Calculated properties

| crystal | theory | remark | result |
|---|---|---|---|
| cubic scandium antimonide (100)/cubic YAG (100) stack | r2SCAN+rVV10 | this method failed a lab check: work of separation | work of interfacial separation 1.13 J m⁻² |
| cubic vanadium nitride (100)/rhombohedral Bi2Te2S (0001) stack | r2SCAN+rVV10 | this method failed a lab check: work of separation | work of interfacial separation 0.476 J m⁻² |
| cubic lanthanum hafnate (110)/rhombohedral germanium telluride (11-20) stack | r2SCAN+rVV10 | - | work of interfacial separation 0.525 J m⁻²; closest atomic contact across the interface 1.85 Å; interface dipole potential step ΔV -1.31 eV |
| cubic calcium (110)/cubic zinc selenide (110) stack | r2SCAN+rVV10 | this method failed a lab check: work of separation | work of interfacial separation 1.72 J m⁻² |
| fcc rhodium (100)/orthorhombic Gd3NbO7 (010) stack | r2SCAN+rVV10 | this method failed a lab check: work of separation | work of interfacial separation 1.30 J m⁻² |
| face-centered cubic silver (111)/hexagonal sodium phosphide (0001) stack | r2SCAN+rVV10 | this method failed a lab check: work of separation | work of interfacial separation 0.740 J m⁻² |
| cubic vanadium nitride (100)/trigonal MgAl2C2 (10-11) stack, fit 3 | r2SCAN+rVV10 | this method failed a lab check: work of separation | work of interfacial separation 1.46 J m⁻² |
| cubic boron phosphide (110)/monoclinic zinc metasilicate (110) stack | r2SCAN+rVV10 | - | work of interfacial separation 1.12 J m⁻²; closest atomic contact across the interface 1.45 Å; interface dipole potential step ΔV -0.971 eV |
| P21 HfZrO4(001) [ferroelectric hafnia (100)] on Pnma Ca2Si(001) | r2SCAN+rVV10 | - | work of interfacial separation 1.31 J m⁻²; closest atomic contact across the interface 2.30 Å; interface dipole potential step ΔV 1.15 eV |
| monoclinic strontium dialuminate (110)/cubic germanium (111) stack | r2SCAN+rVV10 | - | work of interfacial separation 1.36 J m⁻²; closest atomic contact across the interface 1.81 Å; interface dipole potential step ΔV -2.42 eV |
| tetragonal tantalum dioxide (100)/α-AlAsO4 (0001) stack | r2SCAN+rVV10 | this method failed a lab check: work of separation | work of interfacial separation 1.35 J m⁻² |
| tetragonal zinc tin phosphide (110)/half-Heusler DyNiSb (110) stack | r2SCAN+rVV10 | - | work of interfacial separation 1.68 J m⁻²; closest atomic contact across the interface 2.24 Å; interface dipole potential step ΔV 1.19 eV |
| Pnma Co2Si(100) on P63mc CdSe(11-20) | r2SCAN+rVV10 | this method failed a lab check: work of separation | work of interfacial separation 1.90 J m⁻² |
| cubic nickel monoaluminide (110)/tetragonal BaNb4O6 (001) stack | r2SCAN+rVV10 | - | work of interfacial separation 1.52 J m⁻²; closest atomic contact across the interface 2.15 Å; ΔΦ (NiAl relative to BaNb4O6) 1.72 eV |
| tetragonal Ta3B2 (111)/hexagonal ruthenium (10-10) stack | r2SCAN+rVV10 | - | work of interfacial separation 6.28 J m⁻²; closest atomic contact across the interface 2.07 Å; ΔΦ (Ta3B2 relative to Ru) -0.495 eV |
| tetragonal Ca4Sb2O (001)/hexagonal gallium nitride (10-10) stack | r2SCAN+rVV10 | - | work of interfacial separation 1.03 J m⁻²; closest atomic contact across the interface 2.33 Å; interface dipole potential step ΔV -0.643 eV |